{"compound": "amorphous SiO2 surface carrying 4.1 × 10¹⁴ OH/cm²", "system": "band of the torsion of CH3 bonded to C (mixed with the Hf-N stretch of N bonded to two C and Hf; one mode per cell) at the reacting site after the step (O)2Hf(NEtMe)2* + H2O → (O)2Hf(NEtMe)(OH)* + HNEtMe (earlier: Hf(NEtMe)4 binds at O-H and loses NEtMe as HNEtMe, then the grafted group loses NEtMe as HNEtMe to another O-H), 1.5 nm² surface cell", "method": "r2SCAN+rVV10", "remark": "one small patch, and a learned potential made the glass; the product may have lower forms", "band composition (share of the assigned motion) [%]": 28}